- transition state of the gas-phase ligand exchange Ni(CH2CHCH2)Cp + SiH2I2 → NiCpI + SiH2ICH2CHCH2, along the triplet reaction path: ωB97X-D3(BJ) interatomic distance R(Ni-C) of the cleaving bond 2.05 Å, Mayer bond order of the scissile nickel–carbon bond 0.88, interatomic distance R(Si-I) of the cleaving bond 2.47 Å, Mayer bond order of the scissile silicon–iodine bond 0.96, Ni-I distance (forming bond) 2.71 Å, Mayer bond order of the forming Ni-I bond 0.44
- the transition state of the gas-phase protolysis Ni(CH2CHCH2)2 + CH3C(O)OH → Ni(CH2CHCH2)(CH3C(O)O) + CH3CHCH2, singlet path: ωB97X-D3(BJ) interatomic distance R(Ni-C) of the cleaving bond 1.95 Å, Mayer bond order of the scissile nickel–carbon bond 1.57, interatomic distance R(H-O) of the cleaving bond 1.36 Å, Mayer bond order of the scissile hydrogen–oxygen bond 0.34, Ni-O distance (forming bond) 2.09 Å, Mayer bond order of the forming Ni-O bond 0.38
- transition state of the gas-phase protolysis NiCp2 + CH3CH2OH → Ni(CH3CH2O)Cp + CpH, along the triplet reaction path: ωB97X-D3(BJ) interatomic distance R(Ni-C) of the cleaving bond 2.35 Å, Mayer bond order of the scissile nickel–carbon bond 0.63, interatomic distance R(H-O) of the cleaving bond 1.36 Å, Mayer bond order of the scissile hydrogen–oxygen bond 0.28, Ni-O distance (forming bond) 1.89 Å, Mayer bond order of the forming Ni-O bond 0.59
- gas-phase protolysis Ni(EtCp)2 + CH3OH → Ni(CH3O)(EtCp) + EtCpH, EtCpH: 1-ethylcyclopentadiene: ωB97X-D3(BJ) d(Ni-C) for the reacting bond of reactant 1 2.18 Å, Mayer bond order of the first reactant's reacting nickel–carbon bond 1.85, Hirshfeld charge q_Ni in reactant 1 0.22 e, length of the reacting H–O bond in the second reactant 0.96 Å, MBO(H–O) for the reacting bond in the second reactant 0.98